Computed values

PBEsol ΔSCF on HSE06 geometries run on o-Hf0.5Zr0.5O2(100) on a-SiO2, Zr atom (bonded to 2 H at 1.89 to 1.91 Å and 6 O at 2.06 to 2.42 Å; bonded to the added H; 1.5 Å into the orthorhombic Hf0.5Zr0.5O2 from the interface) at an O vacancy with added 2 H (charge 0; 0.9 Å into the orthorhombic Hf0.5Zr0.5O2 from the interface) in a stack (remark: atoms' shifts narrowly missed their lab check; one small model of the interface; the alloy is an ordered stand-in) finished: Zr 3d core-level shift relative to the same atom in the defect-free structure = -0.19 eV, Zr 3d binding-energy shift excluding final-state screening, vs. the same atom with no defect = 0.10 eV, Zr 3d ΔBE, final-state part (with defect minus without, same atom) = -0.29 eV